{"formula": "La2BeAl2O7", "sg": "P-421m", "case": "(301) surface", "xc": "DFT-r2SCAN", "specific surface energy [J m-2]": 1.35}
{"formula": "CaSi2B2O8", "sg": "P-1", "case": "(100) surface plane", "xc": "DFT-r2SCAN", "specific surface energy [J m-2]": 0.73}